Calculated properties

[r2SCAN] Ta3CoAl2C (Fd-3m, no. 227) (remark: metallic, and in good metals electrons carry most of the heat): electronic thermal conductivity by Wiedemann Franz at 300 K = 12 W/(m K), bulk over shear modulus = 1.36, longitudinal sound speed = 6.27 km/s, transverse sound speed = 3.82 km/s, mean sound speed = 4.22 km/s, Debye temperature = 525 K, minimum lattice thermal conductivity = 1.4 W/(m K)
[r2SCAN] ZrNb3C4 (Cmmm, no. 65) (remark: metallic, and in good metals electrons carry most of the heat): electronic thermal conductivity by Wiedemann Franz at 300 K (PBEsol) = 34 W/(m K), bulk over shear modulus = 1.41, longitudinal sound speed = 8.72 km/s, transverse sound speed = 5.26 km/s, mean sound speed = 5.82 km/s, Debye temperature = 764 K, minimum lattice thermal conductivity = 2.1 W/(m K)